First-principles data

NiCo$_5$MoTa in P4/mmm by PBEsol+DMFT → max. long-lived d moment (PM state) 0.225 μ_B, highest instantaneous on-site magnetic moment of the d electrons 1.761 μ_B, quasi-particle mass in units of the bare band mass 1.503
B20 RuGe in P213 by r2SCAN0 (remark: doubtful) → strong optical absorption onset E$_{onset}$ at 10 μm⁻¹ 1.378 eV, power reflection coefficient at 589 nm 46.50 %, optical constant n at 589 nm 4.841, absorption index k at 589 nm 1.441, optical constant n at 193 nm 2.715, absorption index k at 193 nm 2.203
orpiment (As2S3) in P21/c, -3.6% uniaxial strain along [001], other dimensions held by evGW0@r2SCAN → calculated band gap 2.70 eV; vs experiment: unstrained As2S3 (monoclinic, P21/c): band gap 2.5 eV
CoFe$_4$Si$_2$ in R$\bar{3}$m, on the lattice of Fe4CoGe2 by PBEsol → DOS near E$_F$ (about ±0.2 eV) 0.479 states/eV per atom, spin polarisation in the vicinity of the Fermi level 13.50 %, largest on-site spin moment 2.360 μ_B